Simulation summary

Task: estimate the DD-PBE0 on HSE06 geometries result for a fluorine-for-oxygen substitution complexed with a germanium-for-aluminum substitution in sapphire (Al2O3) (charge +1, spin 1/2, about C1 symmetry, nucleus: O with 1 Ge at 1.88 Å and 3 Al at 1.89 to 2.05 Å, 1.88 Å from the atom with the most spin) (remark: this charge is never the stable one).
Answer: ¹⁷O hyperfine coupling (A_xx + A_yy + A_zz)/3 -8.00 MHz, uniaxial hyperfine constant b of the oxygen-17 nucleus (A∥ = a + 2b) -3.32 MHz and Voronoi atomic spin population ρ 0.015 electrons

Q: What does PBEsol on HSE06 geometries give for a carbon-for-oxygen substitution complexed with a zirconium-for-hafnium substitution in polar orthorhombic HfO2 [Pca21, no. 29] (charge -1, spin 1/2, on the O site with 4 Hf at a mean 2.18 Å, about C1 symmetry, nucleus: O with 3 Hf at 2.08 to 2.12 Å, 4.26 Å from the atom with the most spin) (remark: this charge is never the stable one; the electron may be partly the host's own)?
A: The ¹⁷O hyperfine coupling (A_xx + A_yy + A_zz)/3 is -8.36 MHz, the uniaxial hyperfine constant b of the oxygen-17 nucleus (A∥ = a + 2b) is -3.28 MHz, the oxygen-17 quadrupole coupling constant (QCC) is 1.62 MHz and the Voronoi atomic spin population ρ is 0.020 electrons.